formula, symmetry, system, theory, "theoretical direct gap Eg,dir [eV]"
CO2, Pbcn, at 0.5 GPa, r²SCAN+D3(BJ), 7.270